Calculated properties

When TaW2Nb in C2/m is calculated with LDA, the mean density of states in a window of roughly ±0.2 eV centred on EF is 0.744 states/eV per atom and the ⟨vF⟩ is 6.257 10⁵ m/s.